{"formula": "CuSbS2", "sg": "P-1", "case": "Ni dopant on a Cu site (Ni(Cu)) (2-fold site), 1 in 8", "xc": "r²SCAN", "substitutional energy [eV]": 0.08}
{"formula": "Nb2W2S5Se3", "sg": "P1", "case": "Cl dopant on a Se site (Cl(Se)) (site 1 of 3), 1 in 6", "xc": "r²SCAN", "remark": "doubtful: it includes the strain energy of another functional's geometry", "substitutional energy [eV]": 0.50}
{"formula": "Pb4Cd2Se3Te3", "sg": "Cm", "case": "In dopant on a Pb site (In(Pb)) (site 2 of 4), 1 in 12", "xc": "r2SCAN+SOC", "remark": "doubtful: it includes the strain energy of another functional's geometry", "substitutional energy [eV]": 0.21}
{"formula": "AgAlTe2", "sg": "I-42d", "case": "Ta dopant on an Al site (Ta(Al)), 1 in 8", "xc": "SevenNet-l3i5 (machine-learned potential)", "substitutional energy [eV]": 1.88}